DFT results

Compound  Symmetry  System  Theory  Remark  Result
As2 Ga2 In1 Sb1 (100) surface  #44  6.3 Å film  HSE03  -  calculated direct band gap 1.084 eV
Mo1 Rh1 Zr6  #139  -  hybrid DFT (HSE06)  -  density of states within about 0.2 eV of the Fermi energy 0.845 states/eV per atom
K2 Pd1 S2 (100) surface  #55  10.2 Å film  DFT (PBEsol)  -  surface energy γ 0.55 J/m²
gadolinium disulfide (001) surface  #14  7.8 Å film  HISS  -  calculated energy gap 3.03 eV
Ag2 S1 Sn1 Te2  #8  -  DFT (r2SCAN)  doubtful: the k-points may have missed a band edge, or a crossing of bands  calculated HOMO-LUMO gap 0.174 eV
Ca2 Pd2 Si1  #43  neutral palladium-on-calcium antisite, 30-atom cell, from the pure elements  hybrid DFT (HSE06)  doubtful: it includes the strain energy of another functional's geometry  formation energy E_f 0.84 eV
Co1 W2 (101) surface  #140  5.5 Å film  DFT (PBEsol)  -  WF 4.75 eV
Ba3 Ca1 O6 Sr2  #5  -  hybrid DFT (HSE06)  doubtful: two programs disagree under PBEsol  calculated energy gap 3.95 eV
Ir1 La1 O1 Sb1  #129  -  DFT-LDA  doubtful: it includes the strain energy of another functional's geometry  formation enthalpy -1.89 eV/atom
Ag1 S8 Sc5  #119  -  BEEF-vdW  -  calculated maximum bandgap in the neighbourhood of the Fermi energy 1.531 eV; calculated HOMO-LUMO gap 1.531 eV
Ba1 Pt2 Zn4 (100) surface  #136  11.8 Å film  DFT (PBEsol)  -  density of states within about 0.2 eV of the Fermi energy 0.351 states/eV per atom
In3 Pd2 Sr2 (001) surface  #12  7.0 Å film  DFT (r2SCAN)  doubtful  density of states within about 0.2 eV of the Fermi energy 0.770 states/eV per atom
stannite Cu2CdSnS4  I-42m  Ag substituting for Cu, 1 in 8  CAM-B3LYP  -  calculated HOMO-LUMO gap 3.672 eV
Bi2 Ge1 S4  #166  free-standing 2D crystal, 1 layer  r²SCAN+rVV10  -  formation enthalpy -0.37 eV/atom
Al2 Si1 Zr1 (100) surface  #139  5.7 Å film  PET-OMat-S (machine-learned potential)  -  surface energy γ 1.58 J/m²
Ba1 Pt1 Si1 Sr1 (11-20) surface  #160  10.7 Å film  SOGGA  doubtful: it includes the strain energy of another functional's geometry  surface energy γ 0.70 J/m²